Simulation summary

We ran r2SCAN+rVV10 on NaAg4Br6 [Amm2] and found that its average volume per atom is 25.0 Å³/atom.

When La2IrCu [P4/mmm] is calculated with r2SCAN meta-GGA, the average volume per atom is 23.8 Å³/atom.

When La3SrBa4Te8 [R-3m, #166] is calculated with r2SCAN+rVV10, the average volume per atom is 38.1 Å³/atom.

When Cs2InV2F7 [I4/mmm] is calculated with r2SCAN+U, the average volume per atom is 17.3 Å³/atom.